Computed values

Compound & Space group & System & Method & Remark & Result & experiment \\
\hline
AgAlSe2 & P42/m & (101) surface, 4.3 Å film & r2SCAN & - & theoretical band gap 2.47 eV & bulk AgAlSe2 (chalcopyrite, I-42d): band gap = 2.55 eV \\
Cr$_{2}$CoB$_{2}$ & #127 & (101) slab, 7.8 Å slab & HISS & doubtful & ionization energy 3.93 eV & - \\